Zn and Zr co-doped wurtzite AlN (16.7% and 16.7% of cation sites, respectively), stress-free, one quasi-random Al32Zn8Zr8N48 cell by r²SCAN+rVV10 → mean Born effective charge of N (perpendicular to c) -2.72 e, mean Born effective charge of N (along c) -2.89 e
Mg and Mo co-doped wurtzite GaN (12.5% and 4.17% of cation sites, respectively), stress-free, one quasi-random Ga40Mg6Mo2N48 cell by r²SCAN+rVV10 → mean Born effective charge of N (perpendicular to c) -2.62 e, mean Born effective charge of N (along c) -2.78 e
Be and Sn co-doped wurtzite GaN (25% and 25% of cation sites, respectively), stress-free, one quasi-random Ga24Be12Sn12N48 cell by r²SCAN+rVV10 → mean Born effective charge of N (perpendicular to c) -2.61 e, mean Born effective charge of N (along c) -2.78 e
Mg and Ti co-doped wurtzite AlN (8.33% and 8.33% of cation sites, respectively), (0001) film at -3% biaxial strain, one quasi-random Al40Mg4Ti4N48 cell by r²SCAN+rVV10 → mean Born effective charge of N (perpendicular to c) -2.58 e, mean Born effective charge of N (along c) -2.74 e